First-principles data

Compound  Space group  System  measured  Theory  Remark  Result
VMnFeMg  P4/nmm  -  -  r2SCAN meta-GGA  doubtful  density of states within about 0.4 eV of the Fermi level 0.674 states/eV per atom; spin polarisation near the Fermi level -20.98 %; largest spin moment on one atom 3.658 μB; energy relative to the F-43m order -30.98 meV/atom
MnN  I4/mmm  -  MnN (θ, tetragonally distorted rocksalt, I4/mmm): ordered moment = 3.3 μB (for Mn, 298 K, neutron powder diffraction)  WC  -  density of states within about 0.4 eV of the Fermi level 0.552 states/eV per atom; largest spin moment on one atom 2.820 μB
Sc9Al3N2  P-3m1  at 4 GPa  -  TM  doubtful: the average over energy may be far from the value at the Fermi level itself, and can even change the other way  density of states within about 0.4 eV of the Fermi level 0.757 states/eV per atom
La3Ni2S6  I4/mmm, tetragonal  -1.2% (001) biaxial strain  -  r2SCAN+rVV10+SOC  -  density of states within about 0.4 eV of the Fermi level 0.450 states/eV per atom; energy relative to the unstrained cell 3.668 meV/atom; mean in-plane stress, positive in tension -2.331 GPa
Sn2P3O10  Cm  -  -  DFT (PBEsol)  doubtful: the average over energy may be far from the value at the Fermi level itself, and can even change the other way  density of states within about 0.4 eV of the Fermi level 0.217 states/eV per atom
Ag12Al5Sn  P-62m  -  -  r2SCAN meta-GGA  -  density of states within about 0.4 eV of the Fermi level 0.285 states/eV per atom
W4VB6  Cmmm, orthorhombic  -  -  DFT (PBEsol)  -  density of states within about 0.4 eV of the Fermi level 0.384 states/eV per atom
MgTi2O4  Fd-3m, cubic  -2.4% (111) biaxial strain  -  DFT (PBEsol)  -  density of states within about 0.4 eV of the Fermi level 0.567 states/eV per atom; energy relative to the unstrained cell 10.95 meV/atom; mean in-plane stress, positive in tension -6.657 GPa
Nb3HfO8  Pmmm, orthorhombic  uniaxial strain ∥ [100]: +2%  -  vdW-DF-cx  -  density of states within about 0.4 eV of the Fermi level 0.516 states/eV per atom
SrCo3V4O12  Im-3, cubic  -  -  r2SCAN meta-GGA  doubtful  density of states within about 0.4 eV of the Fermi level 0.480 states/eV per atom; spin polarisation near the Fermi level 82.18 %
Al3Se2S  C2/m  Immm order  -  HSE06 hybrid DFT  -  density of states within about 0.4 eV of the Fermi level 0.327 states/eV per atom
Sr3TiFe2O9  P4/mmm, tetragonal  uniaxial strain ∥ [110]: -0.8%  -  DFT (PBEsol)  -  density of states within about 0.4 eV of the Fermi level 0.201 states/eV per atom; spin polarisation near the Fermi level -31.92 %; largest spin moment on one atom 2.666 μB; energy relative to the unstrained cell 0.677 meV/atom; uniaxial stress, positive in tension -2.204 GPa
MoVPt2S8  P2, monoclinic  -  -  DFT (PBEsol)  -  density of states within about 0.4 eV of the Fermi level 0.361 states/eV per atom; spin polarisation near the Fermi level -16.33 %; largest spin moment on one atom 0.800 μB
Ni5Cu3In4  P3m1, trigonal  at the lattice parameters of Ni5Ag3In4  -  r2SCAN meta-GGA  -  density of states within about 0.4 eV of the Fermi level 0.626 states/eV per atom
Zr4TaGe3  I4/mcm, tetragonal  -  -  r2SCAN meta-GGA  -  density of states within about 0.4 eV of the Fermi level 0.599 states/eV per atom
Cr2NiCu  P4/mmm, tetragonal  at the lattice parameters of Cr2PtCu  -  EV93  -  density of states within about 0.4 eV of the Fermi level 1.185 states/eV per atom; largest spin moment on one atom 2.510 μB